At the r2SCAN+rVV10 level, AuSn4Sb5 (I4/mmm) shows a stiffness matrix element C11 of 96.6 GPa, a stiffness matrix element C12 of 71.8 GPa, a stiffness matrix element C13 of 23.6 GPa, a stiffness matrix element C33 of 152 GPa, a stiffness matrix element C44 of 15.9 GPa and a stiffness matrix element C66 of 58.0 GPa. At the r2SCAN+rVV10 level, Ba2Bi4Pd3Rh (P-4m2) shows a number of electrons in occupied 5p states per Ba atom of 6.0, a band center ε_5p − EF of occupied Ba states of -13.72 eV, a number of electrons in occupied 4d states per Rh atom of 8.6, a band center ε_4d − EF of occupied Rh states of -1.90 eV, a number of electrons in occupied 4d states per Pd atom of 9.4 and a band center ε_4d − EF of occupied Pd states of -3.04 eV. At the r²SCAN level, ScCuGa5 (P4/mmm) shows a number of electrons in occupied 3d states per Sc atom of 2.1, a band center ε_3d − EF of occupied Sc states of -2.56 eV, a number of electrons in occupied 3d states per Cu atom of 9.6, a band center ε_3d − EF of occupied Cu states of -4.33 eV, a number of electrons in occupied 4s states per Ga atom of 1.1 and a band center ε_4s − EF of occupied Ga states of -6.67 eV. According to r2SCAN+rVV10, AgK2Se8U3 (Cm) has a density of states at the Fermi energy of 0.11 per eV per atom.